Simulation summary

crystal; space group; method; remark; result; observed
Cd2PbSe2S2; No. 42; DFT-r2SCAN; -; "crystallographic density D_x 5.378 g/cc; mean NN distance 2.566 Å; unit cell dimension a 8.313 Å; lattice constant b 8.499 Å; length of lattice vector c 11.43 Å; average distance from the Pb site to its 4 nearest neighbors 2.586 Å"; -
CrFePd8Au2; No. 69; DFT-r2SCAN; not the ground state; "crystallographic density D_x 12.36 g/cc; mean NN distance 2.705 Å; unit cell dimension a 5.664 Å; lattice constant b 7.658 Å; length of lattice vector c 16.77 Å; mean separation ⟨d⟩ between iron and its 12 closest neighbors 2.739 Å"; -
Zr2Pt; No. 71; DFT-r2SCAN; -; "crystallographic density D_x 10.48 g/cc; mean NN distance 2.893 Å; unit cell dimension a 3.369 Å; lattice constant b 3.374 Å; length of lattice vector c 10.52 Å; average distance from the Pt site to its 12 nearest neighbors 3.052 Å"; -
ScSi2; Cmcm; DFT-r2SCAN; -; "crystallographic density D_x 3.328 g/cc; mean NN distance 2.571 Å; unit cell dimension a 3.744 Å; lattice constant b 14.70 Å; length of lattice vector c 3.668 Å; average distance from the Sc site to its 10 nearest neighbors 2.818 Å"; -
K3Sr3P2Sb; No. 189; DFT-r2SCAN; -; "crystallographic density D_x 3.154 g/cc; mean NN distance 3.275 Å; unit cell dimension a 8.414 Å; length of lattice vector c 4.842 Å; average distance from the K site to its 12 nearest neighbors 3.619 Å"; -
HfZrSnS6; P312; r²SCAN+D3(BJ); -; "crystallographic density D_x 4.668 g/cc; mean NN distance 2.554 Å; unit cell dimension a 6.343 Å; length of lattice vector c 5.930 Å; average distance from the S site to its 3 nearest neighbors 2.564 Å"; -
Cd2GeSiAs4; No. 121; DFT-r2SCAN; -; "crystallographic density D_x 5.253 g/cc; mean NN distance 2.462 Å; unit cell dimension a 5.673 Å; length of lattice vector c 12.29 Å; mean separation ⟨d⟩ between cadmium and its 4 closest neighbors 2.613 Å"; -
Nb2IrCu; No. 123; DFT-r2SCAN; -; "crystallographic density D_x 11.86 g/cc; mean NN distance 2.779 Å; unit cell dimension a 2.827 Å; length of lattice vector c 7.733 Å; average distance from the Cu site to its 12 nearest neighbors 2.799 Å"; -
Sr3Zn2P4; No. 12; DFT-r2SCAN; -; "crystallographic density D_x 4.170 g/cc; mean NN distance 2.629 Å; unit cell dimension a 15.79 Å; lattice constant b 4.197 Å; length of lattice vector c 6.751 Å; lattice angle β of the conventional cell 112.9 deg"; -
Zr2Co; No. 140; DFT-r2SCAN; -; "crystallographic density D_x 7.267 g/cc; mean NN distance 2.708 Å; unit cell dimension a 6.296 Å; length of lattice vector c 5.566 Å; average distance from the Co site to its 10 nearest neighbors 2.723 Å"; a = 6.367, c = 5.513 Å (CuAl2 type)
TaTiCrRu; P4mm; DFT-r2SCAN; -; "crystallographic density D_x 10.75 g/cc; mean NN distance 2.664 Å; unit cell dimension a 3.081 Å; length of lattice vector c 6.218 Å; average distance from the Ti site to its 14 nearest neighbors 2.849 Å"; -
Fe5SiAs; No. 123; DFT-PBEsol; -; "crystallographic density D_x 7.631 g/cc; mean NN distance 2.381 Å; unit cell dimension a 3.699 Å; length of lattice vector c 6.079 Å; average distance from the Fe site to the atoms in its nearest-neighbour shell 2.488 Å"; -
Pd3IrGeSi3; R3; DFT-r2SCAN; -; "crystallographic density D_x 9.757 g/cc; mean NN distance 2.506 Å; unit cell dimension a 6.857 Å; length of lattice vector c 8.381 Å; average distance from the Pd site to its 13 nearest neighbors 2.789 Å"; -
Ba2AgSi; No. 160; DFT-r2SCAN; -; "crystallographic density D_x 4.114 g/cc; mean NN distance 3.036 Å; unit cell dimension a 4.647 Å; length of lattice vector c 26.59 Å; average distance from the Ag site to its 3 nearest neighbors 2.683 Å"; -
VCo3Ga4; No. 123; DFT-r2SCAN; -; "crystallographic density D_x 8.701 g/cc; mean NN distance 2.482 Å; unit cell dimension a 2.803 Å; length of lattice vector c 12.31 Å; average distance from the V site to its 14 nearest neighbors 2.795 Å"; -
Zr2Mo3Al; No. 166; DFT-r2SCAN; -; "crystallographic density D_x 7.678 g/cc; mean NN distance 2.789 Å; unit cell dimension a 5.231 Å; length of lattice vector c 13.62 Å; average distance from the Mo site to its 12 nearest neighbors 2.901 Å"; -